{"compound": "orthorhombic Mg4La2PtAg", "space_group": "Amm2", "method": "r2SCAN+SOC", "formation energy [eV/atom]": -0.48}
{"compound": "orthorhombic Sc2NbVO8", "space_group": "Amm2", "method": "r2SCAN", "formation energy [eV/atom]": -3.21}
{"compound": "tetragonal NaCu2SbS4", "space_group": "I-42m", "method": "PBEsol", "formation energy [eV/atom]": -0.40}
{"compound": "tetragonal CaAl2Te4", "space_group": "I422", "method": "r2SCAN", "formation energy [eV/atom]": -0.91}
{"compound": "monoclinic Cd2Sn2Sb3P", "space_group": "C2", "method": "HSE06", "remark": "doubtful: it includes the strain energy of another functional's geometry", "formation energy [eV/atom]": -0.09}
{"compound": "TiIn7", "space_group": "Fm-3m", "method": "optB88-vdW", "formation energy [eV/atom]": 0.08}
{"compound": "tetragonal KGdTe4", "space_group": "P4/nbm", "method": "r2SCAN", "formation energy [eV/atom]": -1.10}
{"compound": "Sn2CoNi9", "space_group": "P4/mmm", "method": "PBEsol", "formation energy [eV/atom]": -0.12}